DFT results

amorphous Ga-Zn mixed oxide with a molar Ga-to-Zn ratio of 1:2, O atom (of a hydroxyl; neighbours Ga at 1.94 Å (which has 4 O), Zn at 2.04 Å (4 O), Zn at 2.10 Å (4 O); H at 0.983 Å; 0.98 Å from the defect) at interstitial H (charge -1; as a hydroxyl; nearest metals Ga at 2.3 Å, Zn at 2.4 Å, Zn at 2.6 Å, Zn at 2.7 Å and Zn at 3.0 Å); HSE06 ΔSCF on r²SCAN geometries (remark: a learned potential made the glass; metals trap two of the electrons, and in HSE06 such forms are almost never as stable as charge +1; includes a lasting rearrangement of the glass; without the cell's charged background, about 0.2 eV higher per unit of positive charge); O 1s XPS binding energy shift vs. the mean over O atoms in the defect-free film 2.43 eV